Computed values

Zn4RuO6 [R-3c] | optB88-vdW | spin polarization P close to the Fermi level -83.18 % | maximum site-projected spin moment 1.391 Bohr magnetons
hexagonal RhCo3(0001) surface [P63/mmc, no. 194], d_slab = 6.1 Å | DFT (PBEsol) (remark: doubtful) | spin polarization P close to the Fermi level -47.47 %